Calculated properties

compound; system; method; remark; result
reaction Co(EtCp)2* + O* → Co(cyclo[C(CHCH3)CHCHCHCH])(EtCp)* + OH* on Co(0001); -; r2SCAN+rVV10//rev-vdW-DF2; "the same calculation in rev-vdW-DF2 missed its lab check; no saddle, and the path may rise further"; barrier along the proposed path, relative to the separately adsorbed reactants 0.78 eV
gas-phase reaction GaMe2Cl → GaMeCl + Me; -; a collision-limit estimate on PBE0-D3(BJ); not checked against measurements; "log10 of an upper bound on the high-pressure rate constant in s⁻¹ at 200 °C -15.2; log10 of an upper bound on the high-pressure rate constant in s⁻¹ at 300 °C -9.4; log10 of an upper bound on the high-pressure rate constant in s⁻¹ at 400 °C -5.3"
(Mg, Hf)-codoped wurtzite AlN (12.5% and 12.5% of cation sites, respectively) with the dopants ordered into continuous columns parallel to c; stress-free, Al36Mg6Hf6N48 cell; r2SCAN+rVV10; -; "effective coordination number of Al 4.0; mean interatomic distance from Al to its bonded neighbors 1.897 Å; effective coordination number of Hf 4.1; mean interatomic distance from Hf to its bonded neighbors 2.059 Å; effective coordination number of Mg 3.9; mean interatomic distance from Mg to its bonded neighbors 2.062 Å"
the reaction Si3H8* + Cl* → SiH3SiH2SiH2* + HCl* on Si-terminated tetragonal MoSi2(112); -; rev-vdW-DF2; -; "TS Si···H distance (bond cleavage) 1.80 Å; H···Cl distance in the TS geometry (bond making) 1.70 Å; magnitude of the imaginary vibrational wavenumber at the saddle point, slab kept rigid 821 cm⁻¹; q_ads(TS), net Bader charge -0.40 e; ZPE(TS) − ZPE(reactant state) -0.11 eV"